Calculated properties

Calculations on the (211) surface of intermetallic Sc2AgTl in Fm-3m with r²SCAN+rVV10 yield a surface energy σ of 1.43 J m-2.
With DFT-r2SCAN, we obtain for zinc platinum oxide (ZnPt3O6) in Cmmm an atomic volume of 11.2 Å^3/atom.